First-principles data

Interstitial O next to interstitial O in monoclinic ZrO2 (P21/c) (charge +1, spin 1/2, about C1 symmetry, nucleus: O with 1 O at 1.45 Å and 3 Zr at 2.14 to 2.37 Å, part of the defect, 3.83 Å from the atom with the most spin) was studied in PBEsol on HSE06 geometries, where its isotropic ¹⁷O hyperfine constant A_iso equals 0.32 MHz, its ¹⁷O axial hyperfine parameter b with A∥ = a + 2b equals -0.14 MHz, its oxygen-17 quadrupole coupling constant (QCC) equals -16.4 MHz and its Voronoi spin population of the atom equals -0.001 electrons.
An O interstitial in β-Ga₂O₃ (charge +1, spin 1/2, about C1 symmetry, nucleus: O with 1 O at 1.31 Å and 2 Ga at 2.05 to 2.06 Å, part of the defect, 1.31 Å from the atom with the most spin) was studied in HSE, where its isotropic ¹⁷O hyperfine constant A_iso equals -42.8 MHz, its ¹⁷O axial hyperfine parameter b with A∥ = a + 2b equals -75.9 MHz, its oxygen-17 quadrupole coupling constant (QCC) equals -13.1 MHz, its asymmetry parameter of the electric-field-gradient (EFG) tensor equals 0.67, its Voronoi spin population of the atom equals 0.413 electrons and its s contribution to the site's PAW-sphere spin magnetisation equals 0.008 electrons.